Computed values

According to HSE06+D3(BJ), Sn2TeSe2S4 (C2) has a calculated band gap of 0.87 eV.